{"compound": "N on O's site near the interface of amorphous SiO2 on amorphous InGaZnO4 (model 2)", "system": "3.5 Å into the amorphous InGaZnO4 from interface 1", "method": "HISS", "remark": "one site in one model; shallow levels aren't counted", "stable charge with the Fermi level at the VBM of amorphous InGaZnO4 [e]": 1, "stable charge with the Fermi level at the CBM of amorphous InGaZnO4 [e]": -1}
{"compound": "near-interface Al_Ga in an a-Al2O3/a-InGaZnO4 stack", "system": "2.2 Å into the amorphous InGaZnO4 from interface 1", "method": "HSE06", "remark": "one site in one model; shallow levels aren't counted; includes a wider rearrangement of the stack", "stable charge with the Fermi level at the VBM of amorphous InGaZnO4 [e]": 2, "stable charge with the Fermi level at the CBM of amorphous InGaZnO4 [e]": 0.00}